Simulation summary

[r2SCAN+rVV10] B3C2 glass (1.830 g/cc) (remark: a learned potential made the glass): Young's modulus = 195 GPa, mean coordination = 4.05, mean bond length = 1.659 Å, formation energy = 0.394 eV/atom, pressure = -6.7 GPa